Calculations on hexagonal Ag$_{10}$In$_3$ [No. 176] with r2SCAN yield an Ag–Ag nearest-neighbor distance of 2.92 Å and an Ag–In nearest-neighbor distance of 2.94 Å.